Simulation summary

TaPt2SSe5 (Cm, No. 8), neutral selenium monovacancy (site 1 of 5), 36-atom cell, from the pure elements
functional: SevenNet-0 (machine-learned potential)
remark: doubtful: it includes the strain energy of another functional's geometry
formation enthalpy: 0.5 eV